First-principles data

Compound  System  Functional  r(Ir–N) for the bond being broken [Å]  Ir-N Mayer bond order (breaking bond)  r(Zn–C) for the bond being broken [Å]  Zn-C Mayer bond order (breaking bond)  Incipient Ir–C bond distance [Å]  Mayer bond index for the forming Ir-C bond
transition state of the gas-phase ligand exchange Ir(Me-amd)(CO)2 + Zn(C2H5)2 → Ir(C2H5)(CO)2 + Zn(Me-amd)(C2H5)  singlet path; Me-amd: N,N'-dimethylacetamidinate  ωB97X-D3(BJ)  2.07  0.87  2.07  0.79  2.63  0.13